Simulation summary

pyrrole adsorbed on bare θ-TaN(0001), ending in Ta, coverage 1.12 per nm², intact | vdW-DF2 (remark: the surface is metastable, as it has a lower form) | shortest C(adsorbate)-Ta(surface) bond length 2.18 Å